Simulation summary

* FeCaOS (Cmc2<sub>1</sub>): PBEsol+DMFT largest local d moment surviving at long times in the paramagnet 3.753 Bohr magnetons, largest instantaneous d-shell moment m<sub>inst</sub> 3.789 Bohr magnetons
* nickel disulfide (NiS<sub>2</sub>) (P-3m1): PBEsol+DMFT largest local d moment surviving at long times in the paramagnet 0.076 Bohr magnetons, largest instantaneous d-shell moment m<sub>inst</sub> 1.112 Bohr magnetons, mass enhancement factor 1.129
* Nb<sub>3</sub>N (R-3c): PBEsol+DMFT largest local d moment surviving at long times in the paramagnet 0.102 Bohr magnetons, largest instantaneous d-shell moment m<sub>inst</sub> 1.706 Bohr magnetons, mass enhancement factor 1.115
* SnW<sub>2</sub>Ti (Ama2): PBEsol+DMFT largest local d moment surviving at long times in the paramagnet 0.083 Bohr magnetons, largest instantaneous d-shell moment m<sub>inst</sub> 1.610 Bohr magnetons, mass enhancement factor 1.053
* PdPtNi<sub>2</sub> (P4/mmm): PBEsol+DMFT largest local d moment surviving at long times in the paramagnet 0.442 Bohr magnetons, largest instantaneous d-shell moment m<sub>inst</sub> 1.065 Bohr magnetons, mass enhancement factor 1.975
* ordered Sc<sub>2</sub>Hf<sub>0.5</sub>Ti<sub>0.5</sub>In<sub>3</sub> (I4/mmm), biaxial ε<sub>∥</sub> = +1.5%, (001) plane: PBEsol+DMFT largest local d moment surviving at long times in the paramagnet 0.516 Bohr magnetons, largest instantaneous d-shell moment m<sub>inst</sub> 1.691 Bohr magnetons, mass enhancement factor 1.097
* Sn<sub>2</sub>Ni (I4/mcm): PBEsol+DMFT largest local d moment surviving at long times in the paramagnet 0.044 Bohr magnetons, largest instantaneous d-shell moment m<sub>inst</sub> 0.953 Bohr magnetons, mass enhancement factor 1.148
* Cu<sub>2</sub>Co (C2/m), constrained to the IrCu<sub>2</sub> lattice: PBEsol+DMFT largest local d moment surviving at long times in the paramagnet 1.345 Bohr magnetons, largest instantaneous d-shell moment m<sub>inst</sub> 1.747 Bohr magnetons, mass enhancement factor 4.396
* Fe2BiSbO8 (Immm), +2.4% uniaxial strain along [100], other dimensions held: PBEsol+DMFT largest local d moment surviving at long times in the paramagnet 4.712 Bohr magnetons, largest instantaneous d-shell moment m<sub>inst</sub> 4.740 Bohr magnetons
* Sn<sub>3</sub>NbTa<sub>2</sub>Se<sub>6</sub> (P-62m): PBEsol+DMFT largest local d moment surviving at long times in the paramagnet 0.143 Bohr magnetons, largest instantaneous d-shell moment m<sub>inst</sub> 1.698 Bohr magnetons, mass enhancement factor 1.024
* Al5Ni (P4/mmm): PBEsol+DMFT largest local d moment surviving at long times in the paramagnet 0.045 Bohr magnetons, largest instantaneous d-shell moment m<sub>inst</sub> 0.949 Bohr magnetons, mass enhancement factor 1.049
* B2 rhodium aluminide: PBEsol+DMFT largest local d moment surviving at long times in the paramagnet 0.043 Bohr magnetons, largest instantaneous d-shell moment m<sub>inst</sub> 1.120 Bohr magnetons, mass enhancement factor 1.073
* ordered W<sub>0.5</sub>Mo<sub>0.5</sub>SiC<sub>2</sub> (P3m1): PBEsol+DMFT largest local d moment surviving at long times in the paramagnet 0.162 Bohr magnetons, largest instantaneous d-shell moment m<sub>inst</sub> 1.728 Bohr magnetons, mass enhancement factor 1.081
* VZrHf<sub>2</sub>N<sub>4</sub> (Pmm2): PBEsol+DMFT largest local d moment surviving at long times in the paramagnet 0.496 Bohr magnetons, largest instantaneous d-shell moment m<sub>inst</sub> 1.788 Bohr magnetons, mass enhancement factor 1.334
* La2Pd2PBiO2 (P4mm), at 5 GPa: PBEsol+DMFT largest local d moment surviving at long times in the paramagnet 0.011 Bohr magnetons, largest instantaneous d-shell moment m<sub>inst</sub> 0.762 Bohr magnetons, mass enhancement factor 1.016
* AlCu<sub>3</sub>S<sub>4</sub> (I-42m), under uniaxial strain of +0.75% in the [001] direction: PBEsol+DMFT largest local d moment surviving at long times in the paramagnet 0.037 Bohr magnetons, largest instantaneous d-shell moment m<sub>inst</sub> 0.486 Bohr magnetons, mass enhancement factor 1.033